Computed values

Crystal	Space group	observed	Functional	Result
TiO2(B)	C2/m	density = 3.73 g/cm³ (TiO2(B), monoclinic); TiO2 (anatase, I41/amd): smallest direct gap = 3.5 eV	HSE06	calculated E<sub>g</sub> (direct) 4.65 eV; mass per unit volume 3.75 g/cm³
vanadium molybdenum carbide (V<sub>3</sub>MoC<sub>4</sub>)	Pm-3m	-	PBE	calculated band gap 0.00 eV
barium mercury sulfide (BaHgS<sub>2</sub>)	Pmc2<sub>1</sub>	-	HSE06	calculated band gap 1.98 eV
Na-Li-Pt-Zn compound NaLiPtZn	F-43m	-	r2SCAN	heat of formation -0.36 eV per atom
beryllium hydride (BeH<sub>2</sub>)	C222	BeH2 (phase not stated): formation enthalpy = -19.05 kJ/mol (298 K)	HSE06	heat of formation -0.03 eV per atom
silver lanthanum selenide (AgLaSe)	P4/nmm	-	r2SCAN	heat of formation -1.32 eV per atom
alpha-TiNI	Pmmn	-	HSE06+D3	heat of formation -1.30 eV per atom
CdB<sub>2</sub>O<sub>4</sub>	Aea2	-	r2SCANh	heat of formation -2.24 eV per atom
lanthanum nickel oxide (La<sub>4</sub>Ni<sub>3</sub>O<sub>9</sub>)	Immm	-	HSE06	calculated band gap 1.24 eV
Pd-Pt-Ag compound PdPtAg<sub>2</sub>	R-3m	-	r2SCAN+rVV10	heat of formation -0.08 eV per atom
sodium iron fluoride (Na<sub>2</sub>Fe<sub>7</sub>F<sub>18</sub>)	P1	-	r2SCAN+U	atomic volume 12.6 Å³/atom
rhenium fluoride (ReF<sub>4</sub>)	P2/c	-	r2SCAN	atomic volume 14.7 Å³/atom